compound  space group  system  functional  result
NiCdO₂  Pmmm, No. 47  -  DFT-HSE06  crystallographic density Dx 7.471 g/cc; avg. NN distance rNN 2.243 angstrom; cell parameter a 3.172 angstrom; cell length b 3.173 angstrom; lattice parameter c 4.485 angstrom; ⟨dNN⟩ (Cd site, 6-fold coordination) 2.243 angstrom
Sn₂PbCaO₆  Fm3̄m, No. 225  -  DFT-r2SCAN  crystallographic density Dx 7.239 g/cc; avg. NN distance rNN 2.195 angstrom; cell parameter a 8.107 angstrom; shortest interatomic distance involving Pb 2.866 angstrom
Cu₆Pd₂Cr  C2/m, No. 12  -  DFT-PBEsol  crystallographic density Dx 9.643 g/cc; avg. NN distance rNN 2.528 angstrom; cell parameter a 11.05 angstrom; cell length b 3.622 angstrom; lattice parameter c 5.854 angstrom; β angle of the conventional unit cell 108.3 degrees
Pt₃Ta₄  P6/mmm, No. 191  -  DFT-r2SCAN  crystallographic density Dx 18.50 g/cc; avg. NN distance rNN 2.645 angstrom; cell parameter a 5.179 angstrom; lattice parameter c 5.057 angstrom; ⟨dNN⟩ (Pt site, 12-fold coordination) 2.810 angstrom
AlInPSb  P4̄m2, No. 115  -  DFT-PBEsol  crystallographic density Dx 4.527 g/cc; avg. NN distance rNN 2.540 angstrom; cell parameter a 4.235 angstrom; lattice parameter c 12.05 angstrom; ⟨dNN⟩ (Al site, 4-fold coordination) 2.541 angstrom
AuC₂N₃  Cmcm, No. 63  -  r2SCAN+D3(BJ)  crystallographic density Dx 5.308 g/cc; avg. NN distance rNN 1.314 angstrom; cell parameter a 3.385 angstrom; cell length b 5.824 angstrom; lattice parameter c 16.69 angstrom; ⟨dNN⟩ (Au site, 2-fold coordination) 1.957 angstrom
Ag₂Nb  P6/mmm, No. 191  -  DFT-r2SCAN  crystallographic density Dx 9.987 g/cc; avg. NN distance rNN 2.696 angstrom; cell parameter a 4.689 angstrom; lattice parameter c 2.696 angstrom; ⟨dNN⟩ (Ag site, 11-fold coordination) 2.878 angstrom
pyrite-type platinum pernitride  -  [001] axis strained uniaxially by +0.5%  DFT-HSE06  crystallographic density Dx 13.49 g/cc; avg. NN distance rNN 1.632 angstrom; shortest bond length from Pt to its first coordination sphere 2.066 angstrom; d_max from Pt to its first coordination shell 2.074 angstrom; average lateral strain -0.052 %
Mg4TiAg5  P4/mmm  -  DFT-r2SCAN  crystallographic density Dx 6.397 g/cc; avg. NN distance rNN 2.854 angstrom; cell parameter a 3.142 angstrom; lattice parameter c 18.00 angstrom; ⟨dNN⟩ (Ti site, 12-fold coordination) 2.960 angstrom
Ti₄Ag  R3̄m, No. 166  -  DFT-r2SCAN  crystallographic density Dx 5.744 g/cc; avg. NN distance rNN 2.822 angstrom; cell parameter a 2.916 angstrom; lattice parameter c 35.27 angstrom; ⟨dNN⟩ (Ti site, 12-fold coordination) 2.899 angstrom
C6H8P8S8  C2/m  at 3 GPa  rVV10  crystallographic density Dx 2.297 g/cc; avg. NN distance rNN 1.667 angstrom; average P-site bond length (first coordination sphere) 1.596 angstrom
CoFeCaSiGe  P4mm, No. 99  -  DFT-r2SCAN  crystallographic density Dx 5.361 g/cc; avg. NN distance rNN 2.467 angstrom; cell parameter a 3.904 angstrom; lattice parameter c 20.77 angstrom; ⟨dNN⟩ (Fe site, 4-fold coordination) 2.402 angstrom